{"formula": "Al7P4Sb3", "sg": "R3", "case": "neutral Sb vacancy, 42-atom cell", "xc": "LDA", "remark": "doubtful: the moment doesn't fit the electron count, so bands are partly filled on this k-mesh", "net spin moment of the cell [μB]": 0.504, "largest spin moment on one atom [μB]": 0.124}
{"formula": "ferroelectric lithium tantalate", "sg": "R3c, #161", "case": "Co incorporated on the Ta sublattice (Co(Ta)), 1 in 8", "xc": "LDA+U", "net spin moment of the cell [μB]": 4, "largest spin moment on one atom [μB]": 2.672}
{"formula": "CaTiN2", "sg": "Pmmn", "case": "Si substituting for N (6-fold site), 1 in 16", "xc": "CAM-B3LYP", "remark": "doubtful: the run may have ended in a false, metastable or unconverged electronic or spin state", "net spin moment of the cell [μB]": 0.250, "largest spin moment on one atom [μB]": 0.064}
{"formula": "L12 Fe3Pt", "case": "Re incorporated on the Fe sublattice (Re(Fe)), 1 in 24", "xc": "HSE12s", "net spin moment of the cell [μB]": 76.76, "largest spin moment on one atom [μB]": 3.524}
{"formula": "rock-salt chromium nitride", "sg": "Fm-3m, #225", "case": "Pd incorporated on the Cr sublattice (Pd(Cr)), 1 in 16", "xc": "HSE06", "remark": "not the ground state; doubtful", "net spin moment of the cell [μB]": 46}
{"formula": "MgScInS4", "sg": "Imma, #74", "case": "Cr incorporated on the Sc sublattice (Cr(Sc)), 1 in 4", "xc": "GGA-PBEsol", "net spin moment of the cell [μB]": 3, "largest spin moment on one atom [μB]": 2.717}
{"formula": "β-selenium dioxide", "sg": "Pmc21, #26", "case": "Fe incorporated on the Se sublattice (Fe(Se)) (site 2 of 2), 1 in 8", "xc": "PBEsol+SOC", "net spin moment of the cell [μB]": 3.998, "largest spin moment on one atom [μB]": 2.942, "largest orbital moment on one atom, in size [μB]": 0.006}
{"formula": "alpha-BaZrP2O8", "sg": "C2/m, #12", "case": "F incorporated on the O sublattice (F(O)) (site 3 of 3), 1 in 24", "xc": "r²SCAN", "net spin moment of the cell [μB]": 1, "largest spin moment on one atom [μB]": 0.438}
{"formula": "MgAl10O16", "sg": "R3m", "case": "H substituting for O (site 1 of 8), 1 in 16", "xc": "SCAN", "net spin moment of the cell [μB]": 1, "largest spin moment on one atom [μB]": 0.215}
{"formula": "Cd3HgZn4Te8", "sg": "R3m, #160", "case": "vanadium incorporated on the Zn sublattice (site 2 of 4), 1 in 12", "xc": "r²SCAN", "net spin moment of the cell [μB]": 3, "largest spin moment on one atom [μB]": 2.636}
{"formula": "Cr2CoGaO6", "sg": "R3, #146", "case": "Ni incorporated on the Co sublattice (Ni(Co)), 25% Ni", "xc": "WC", "net spin moment of the cell [μB]": 25, "largest spin moment on one atom [μB]": 2.722}
{"formula": "tetragonal PbTiO3", "sg": "P4mm", "case": "Ru substituting for Pb, 1 in 8", "xc": "GGA-PBEsol", "net spin moment of the cell [μB]": 2, "largest spin moment on one atom [μB]": 1.298}
{"formula": "O1-NiO2", "sg": "P-3m1", "case": "Zn substituting for Ni, 16.7% Zn", "xc": "rVV10", "net spin moment of the cell [μB]": 2, "largest spin moment on one atom [μB]": 0.233}
{"formula": "BaAu2SiSe4", "sg": "I222, #23", "case": "neutral Si antisite on the Au site (Si(Au)), 32-atom cell", "xc": "TASK", "net spin moment of the cell [μB]": 0.994, "largest spin moment on one atom [μB]": 0.165}
{"formula": "Cs2MoF6", "sg": "P-3m1, #164", "case": "Ba incorporated on the Cs sublattice (Ba(Cs)), 1 in 6", "xc": "r2SCAN+D3(BJ)", "net spin moment of the cell [μB]": 7}
{"formula": "spinel zinc gallate", "sg": "Fd-3m, #227", "case": "Rh incorporated on the Zn sublattice (Rh(Zn)), 1 in 4", "xc": "LDA", "net spin moment of the cell [μB]": 3, "largest spin moment on one atom [μB]": 2.075}